1. ordered SnS₀.₈Se₁.₂ in P3m1: r2SCAN+D3(BJ) directional harmonic mean hole mass ⟨1/m_h*⟩⁻¹ 0.590 m₀
2. PbAu₇ in Fm3̄m: PET-OMat-S (machine-learned potential) polycrystalline longitudinal sound velocity 2.503 km/s, v_t (polycrystal) 0.325 km/s, elastic-constant Debye temperature T_D 41.33 K